Calculated properties

We ran DD-PBE0 on HSE06 geometries on a manganese substitutional on zinc (MnZn) in wurtzite zinc monoxide (charge +1, spin 2, about Cs symmetry, nucleus: Mn with 4 O at 1.88 to 1.94 Å, part of the defect and with the most spin) (remark: not checked against measurements) and found that its quadrupole coupling eQVzz/h of ⁵⁵Mn is -56.8 MHz.
We ran r²SCAN on HSE06 geometries on Mn on Si's site in 4H-SiC (P63mc) (4H polytype, charge +1, spin 1, on the hexagonal site of Si, about C3v symmetry, nucleus: Mn with 4 C at 1.91 to 1.92 Å, part of the defect and with the most spin) (remark: not checked against measurements; may be spin-contaminated) and found that its quadrupole coupling eQVzz/h of ⁵⁵Mn is 2.06 MHz.
We ran r²SCAN on HSE06 geometries on a manganese substitutional on hafnium (MnHf) in baddeleyite-type hafnium(IV) oxide (charge +1, spin 2, about C1 symmetry, nucleus: Mn with 6 O at 1.84 to 2.07 Å, part of the defect and with the most spin) (remark: not checked against measurements; the ground state is unsure) and found that its quadrupole coupling eQVzz/h of ⁵⁵Mn is 11.4 MHz.
When substitutional manganese (MnSi) in diamond cubic elemental silicon (charge -2, spin 5/2, about Td symmetry, nucleus: Mn with 4 Si at 2.43 to 2.44 Å, part of the defect and with the most spin) is calculated with PBEsol on HSE06 geometries (remark: not checked against measurements), the quadrupole coupling eQVzz/h of ⁵⁵Mn is 0.00 MHz.
When a manganese substitutional on gallium (MnGa) in β-gallium sesquioxide (C2/m) (charge 0, spin 2, on the Ga site with 6 O at a mean 2.00 Å, about C1 symmetry, nucleus: Mn with 6 O at 1.92 to 2.21 Å, part of the defect and with the most spin) is calculated with r²SCAN on HSE06 geometries (remark: not checked against measurements), the quadrupole coupling eQVzz/h of ⁵⁵Mn is -53.0 MHz.
When a manganese substitutional on gallium (MnGa) in monoclinic InGaZnO$_4$ (indium gallium zinc oxide) (P2/m) (Ga and Zn ordered in rows, charge 0, spin 2, about Cs symmetry, nucleus: Mn with 5 O at 1.90 to 1.97 Å, part of the defect and with the most spin) is calculated with PBEsol on HSE06 geometries (remark: not checked against measurements), the quadrupole coupling eQVzz/h of ⁵⁵Mn is 44.5 MHz.
We ran DD-PBE0 on HSE06 geometries on a manganese substitutional on silicon (MnSi) in beta-trisilicon tetranitride (charge 0, spin 3/2, about Cs symmetry, nucleus: Mn with 4 N at 1.80 to 1.85 Å, part of the defect and with the most spin) (remark: not checked against measurements) and found that its quadrupole coupling eQVzz/h of ⁵⁵Mn is -85.6 MHz.
We ran r²SCAN on HSE06 geometries on a manganese substitutional on gallium (MnGa) in wurtzite gallium mononitride (P6$_3$mc) (charge 0, spin 2, about C3v symmetry, nucleus: Mn with 4 N at 1.91 to 2.01 Å, part of the defect and with the most spin) (remark: not checked against measurements) and found that its quadrupole coupling eQVzz/h of ⁵⁵Mn is 101 MHz.